## ScZrRu2 [Fm-3m]
PET-OMAD-S (machine-learned potential) results
bulk modulus: 162 GPa

## Ga2PdPtZr2 [P-6m2, No. 187]
GGA-PBEsol results
resistivity times mean free path, ρλ (along c): 4.772 10⁻¹⁶ Ω m²